{"compound": "ScZr2Rh5", "space_group": "Pbam", "method": "DFT (r2SCAN)", "position of the reflectivity dip [nm]": 460, "reflectance at the dip [%]": 50}
{"compound": "KTiI3", "space_group": "P1", "method": "r2SCAN+U+rVV10 shifted to the HSE06 gap", "n at 589 nm along the indicatrix axis 9° from the crystallographic c axis": 2.01, "n(589 nm, E nearly ⊥ ac)": 2.02, "index of refraction along a at a wavelength of 589 nm": 2.10}